Computed values

interstitial H near the interface of SiO2 on relaxed Si0.25Ge0.75(001), 1.0 Å into the amorphous SiO2 from interface 2, bonded to 1 Ge + 1 Si at charge +1, bonded to 1 Si at charge -1 | TASK (remark: one site in one model; a metastable level in HSE06; the same calculation in HSE06 missed its lab check) | E(+1/0) − E_V, with E_V of Si₀.₂₅Ge₀.₇₅: 0.36 eV